Computed values

am-SiO2 with a surface concentration of 4.1 Si-CH3 moieties per nm², surface C atom (bonded to 3 H, and to O of the adsorbate; 0.5 Å above the adsorbate-free surface's top heavy atom) beside reacted O2 (turned into CH3O2 (with CH3 from the slab, on Si)), coverage 0.69 per nm²
functional: r2SCAN ΔSCF on r2SCAN+rVV10 geometries
remark: its lab check passed, but had no case like this; one small patch, and a learned potential made the glass; other products may be lower
C 1s BE (vs. E_vac of the adsorbate-free surface, one-point calibration to experiment): 291.83 eV